First-principles data

RbHf2Ti2N5 (space group R-3m) by r2SCAN meta-GGA => percentage area of the main crystallographic form in the equilibrium habit 52 %, particle elongation (Gibbs–Wulff construction) 1, equilibrium morphology sphericity 0.71, formation energy at a particle size of 5 nm -1.548 eV atom⁻¹
Na2ZnSiSe3S (space group P-4m2) by r2SCAN+rVV10 => percentage area of the main crystallographic form in the equilibrium habit 42 %, equilibrium crystal shape (ECS) flatness 1, particle elongation (Gibbs–Wulff construction) 2.24, equilibrium morphology sphericity 0.87, formation energy at a particle size of 5 nm -0.896 eV atom⁻¹
CsBa6Ru3Os2O18 (space group P-3m1), face: (0 0 1) by GGA-PBEsol => percentage area of the main crystallographic form in the equilibrium habit 58 %, particle elongation (Gibbs–Wulff construction) 1, relative area of the {001} form in the equilibrium morphology 58 %
VW8In (space group R3m) by r2SCAN meta-GGA (remark: 47% if the elements aren't told apart) => percentage area of the main crystallographic form in the equilibrium habit 35 %
RaO2 (space group I4/mmm) by r2SCAN meta-GGA => percentage area of the main crystallographic form in the equilibrium habit 61 %, equilibrium crystal shape (ECS) flatness 1.3
RbSc15O4 (space group P-6m2) by r2SCAN meta-GGA => percentage area of the main crystallographic form in the equilibrium habit 84 %, particle elongation (Gibbs–Wulff construction) 1
CsSc13Ti6S32 (space group P2/m) by r2SCAN+rVV10 => percentage area of the main crystallographic form in the equilibrium habit 77 %, equilibrium crystal shape (ECS) flatness 6.2, particle elongation (Gibbs–Wulff construction) 1.02, formation energy at a particle size of 5 nm -1.850 eV atom⁻¹
Cs5Th10Ga24 (space group Pmm2) by r2SCAN+rVV10 => percentage area of the main crystallographic form in the equilibrium habit 86 %, particle elongation (Gibbs–Wulff construction) 1.02
KSc4Zr4Nb2C9F2 (space group R-3m) by r2SCAN+rVV10 => percentage area of the main crystallographic form in the equilibrium habit 60 %, formation energy at a particle size of 5 nm -1.096 eV atom⁻¹, equilibrium morphology sphericity 0.65
ordered Cs0.5Na0.5CaReO5 (space group P2_1/m) by r2SCAN meta-GGA => percentage area of the main crystallographic form in the equilibrium habit 71 %, equilibrium crystal shape (ECS) flatness 6.38, particle elongation (Gibbs–Wulff construction) 1.07, formation energy at a particle size of 5 nm -2.286 eV atom⁻¹
Y4ZrN5 (space group I4/m) by r2SCAN meta-GGA (remark: 100% if the elements aren't told apart) => percentage area of the main crystallographic form in the equilibrium habit 66 %
CsZr21Bi14N14 (space group R-3) by r2SCAN meta-GGA => percentage area of the main crystallographic form in the equilibrium habit 81 %, particle elongation (Gibbs–Wulff construction) 1
Sc6Mg2B8F (space group P-3m1) by r2SCAN meta-GGA => percentage area of the main crystallographic form in the equilibrium habit 70 %, particle elongation (Gibbs–Wulff construction) 1
Sc2Hf14Ga5C10Br (space group P-6m2) by r2SCAN meta-GGA => percentage area of the main crystallographic form in the equilibrium habit 72 %, formation energy at a particle size of 5 nm -0.799 eV atom⁻¹, equilibrium morphology sphericity 0.61
CsY2Zr3N6 (space group P-3m1) by r2SCAN+rVV10 => percentage area of the main crystallographic form in the equilibrium habit 67 %, particle elongation (Gibbs–Wulff construction) 1, equilibrium morphology sphericity 0.62, formation energy at a particle size of 5 nm -1.659 eV atom⁻¹
KSc4Zr6C9F2 (space group R-3m) by r2SCAN+rVV10 => percentage area of the main crystallographic form in the equilibrium habit 73 %, equilibrium morphology sphericity 0.53, formation energy at a particle size of 5 nm -1.132 eV atom⁻¹